DFT results

Within DFT-PBEsol, polar orthorhombic (Pca21) ZrO2 with Ce on 9.38% of the cation sites (stress-free, one quasi-random Zr29Ce3O64 cell, uniform polarization reversal with the polar and spacer layers swapping roles) (remark: not checked against measurements) is found to have a transition-state energy for polarization switching, relative to the initial polar state of 24.2 meV per formula unit, a total energy change on polarization reversal with the dopant configuration frozen of 0.0 meV per formula unit and a spontaneous polarization Ps (half the switched charge along c) of 49.4 μC/cm².

wurtzite AlN doped with 16.7% Sc on the cation sites ((0001)-oriented film at +2% biaxial strain, single Al40Sc8N48 special quasirandom structure, lowest unconstrained polarization-switching path found for 48 formula units) was studied in DFT-r2SCAN (remark: not checked against measurements), where its transition-state energy for polarization switching, relative to the initial polar state equals 65.8 meV per formula unit.

Pca2₁ Hf0.5Zr0.5O2 with 3.12% Ca on cation sites, compensated by vacancies on 1.56% of O sites (ε = 0% (biaxial), (001) film, Zr16Hf15CaO63 SQS supercell, uniform P reversal, spacer and polar layers trading places) was studied in r2SCAN+rVV10 (remark: not checked against measurements), where its transition-state energy for polarization switching, relative to the initial polar state equals 55.2 meV per formula unit, its total energy change on polarization reversal with the dopant configuration frozen equals 17.1 meV per formula unit and its spontaneous polarization Ps (half the switched charge along c) equals 49.6 μC/cm².

Hf0.5Zr0.5O2:Ce (Pca2₁, Ce on 6.25% of cation sites) ((001) film, -2% biaxial strain, Hf15Zr15Ce2O64 SQS cell, homogeneous polarization switching via the tetragonal phase) was studied in HSE06 on r2SCAN+rVV10 geometries (remark: not checked against measurements), where its transition-state energy for polarization switching, relative to the initial polar state equals 47.6 meV per formula unit.

Pca2₁ ZrO2 with 3.12% Ca on cation sites, compensated by vacancies on 1.56% of O sites ((001) film, +2% biaxial strain, Zr31CaO63 SQS cell, homogeneous polarization switching via the tetragonal phase) was studied in HSE06 on r2SCAN+rVV10 geometries (remark: not checked against measurements; the tetragonal structure is no minimum here, so the path may pass by others), where its transition-state energy for polarization switching, relative to the initial polar state equals 31.7 meV per formula unit.

wurtzite AlN doped with 25% Sc on the cation sites ((0001)-oriented film at +3% biaxial strain, single Al36Sc12N48 special quasirandom structure, lowest unconstrained polarization-switching path found for 48 formula units) was studied in r2SCAN+rVV10 (remark: not checked against measurements), where its transition-state energy for polarization switching, relative to the initial polar state equals 55.7 meV per formula unit.

Hf0.5Zr0.5O2:Ge (Pca2₁, Ge on 6.25% of cation sites) ((111) film, +2% biaxial strain, Hf15Zr15Ge2O64 SQS cell, homogeneous polarization switching via the tetragonal phase) was studied in DFT-PBEsol (remark: not checked against measurements; the tetragonal structure is distorted), where its transition-state energy for polarization switching, relative to the initial polar state equals 27.1 meV per formula unit, its total energy change on polarization reversal with the dopant configuration frozen equals 15.8 meV per formula unit and its spontaneous polarization Ps (half the switched charge along c) equals 38.9 μC/cm².

wurtzite Al0.67Sc0.33N doped with 16.7% La on the cation sites ((0001) layer under equibiaxial strain of +3%, one Al24Sc16La8N48 special quasi-random cell, domain-wall-free polarity inversion through the h-BN-like layered structure) was studied in r2SCAN+rVV10 (remark: not checked against measurements), where its transition-state energy for polarization switching, relative to the initial polar state equals 143.5 meV per formula unit, its total energy change on polarization reversal with the dopant configuration frozen equals 10.7 meV per formula unit and its spontaneous polarization Ps (half the switched charge along c) equals 77.4 μC/cm².

Within r2SCAN+rVV10, Y,Ta-codoped polar orthorhombic Hf0.5Zr0.5O2 (Pca2₁) with 3.12% Y and 3.12% Ta on the cation sites (no applied stress, Hf15Zr15YTaO64 quasirandom supercell (one configuration), homogeneous reversal via polar-spacer layer interchange) (remark: not checked against measurements; another path to the same state is lower) is found to have a transition-state energy for polarization switching, relative to the initial polar state of 90.8 meV per formula unit.

wurtzite AlN with Gd on 8.33% of the cation sites ((0001) film at +3% biaxial strain, one quasi-random Al44Gd4N48 cell, uniform polarization reversal through the layered hexagonal structure) was studied in r2SCAN+rVV10 (remark: not checked against measurements), where its transition-state energy for polarization switching, relative to the initial polar state equals 225.9 meV per formula unit and its total energy change on polarization reversal with the dopant configuration frozen equals 0.7 meV per formula unit.

Pca2₁ HfO2 with 6.25% Y on cation sites, compensated by vacancies on 1.56% of O sites (zero stress, single Hf30Y2O63 SQS, homogeneous polarization switching via Pbcm, O ions crossing the cation planes) was studied in DFT (LDA) (remark: not checked against measurements), where its transition-state energy for polarization switching, relative to the initial polar state equals 162.3 meV per formula unit, its total energy change on polarization reversal with the dopant configuration frozen equals 2.8 meV per formula unit and its spontaneous polarization Ps (half the switched charge along c) equals 67.0 μC/cm².

Pca2_1 HfO2:Si with 6.25% Si on the cation sublattice and 1.56% uncompensated O vacancies on the O sublattice (zero stress, single Hf30Si2O63 SQS, homogeneous polarization switching via Pbcm, O ions crossing the cation planes) was studied in DFT-PBEsol (remark: not checked against measurements), where its transition-state energy for polarization switching, relative to the initial polar state equals 189.6 meV per formula unit, its total energy change on polarization reversal with the dopant configuration frozen equals 12.7 meV per formula unit and its spontaneous polarization Ps (half the switched charge along c) equals 78.8 μC/cm².